First-principles data

According to HSE06//r2SCAN+rVV10, (2×1)-reconstructed Si(100) with one H on every dimer atom after H→Cl exchange of 3.4 per nm² (lateral cell area of 1.18 nm²) (remark: r2SCAN+rVV10 missed its lab check on level shifts) has a highest occupied state of the slab relative to the vacuum level of -6.18 eV and a vacuum-aligned CBM energy of the slab of -4.37 eV.